We ran r2SCAN+U on hexagonal vanadium oxide (VO) (No. 187) and found that its calculated smallest valence-to-conduction band separation at the same k-point is 1.96 eV.
When monoclinic manganese oxide (Mn$_2$O$_3$) (No. 15) is calculated with r2SCAN+U, the calculated smallest valence-to-conduction band separation at the same k-point is 0.94 eV. In experiments on Mn2O3 (ζ, perovskite, P-1), the band gap is 0.45 eV (direct).
We ran HSE06 on cubic cesium sodium aluminum fluoride (Cs$_2$NaAlF$_6$) (No. 225) and found that its calculated smallest valence-to-conduction band separation at the same k-point is 9.49 eV.
We ran HSE06 on orthorhombic silver strontium bismuth telluride (AgSrBiTe$_3$) (No. 63) and found that its calculated smallest valence-to-conduction band separation at the same k-point is 1.67 eV.